| Formula | Case | Theory | Remark | Result |
|---|---|---|---|---|
| the second transition state in the aqueous cleavage of the Si-B bond of SiH2(OH)-BH3⁻ (a cluster model of boron-doped silicon) by water | 3 further explicit waters, in pure water, direct path with no adduct; at this point: Si-O forms and Si-B breaks | ωB97M-V/SMD//B3LYP-D4 | - | WBI(Si–B_leaving) 0.19; IAO-derived charge of the silicon center 1.24 e; IAO charge on the leaving B -0.35 e; WBI of the forming Si–O bond 0.15 |
| intermediate in the aqueous cleavage of the Si-B bond of SiH2(OH)-BH3⁻ (a cluster model of boron-doped silicon) by HF2⁻ | 3 further explicit waters, etchant at 1 mol/L, direct path with no adduct; at this point: with the bond whole | ωB97M-V/SMD//B3LYP-D4 | continuum solvation is poor at so high a charge | WBI(Si–B_leaving) 0.35; IAO-derived charge of the silicon center 1.24 e; IAO charge on the leaving B -0.35 e |
| the second transition state in the aqueous cleavage of the Si-B bond of Si(OH)3-BH3⁻ (a cluster model of boron-doped silicon) by HF2⁻ | 3 further explicit waters, etchant at 1 mol/L, direct path with no adduct; at this point: Si-F forms and Si-B breaks | ωB97M-V/SMD//B3LYP-D4 | continuum solvation is poor at so high a charge | WBI(Si–B_leaving) 0.20; IAO-derived charge of the silicon center 1.87 e; IAO charge on the leaving B -0.30 e; WBI of the forming Si–F bond 0.14 |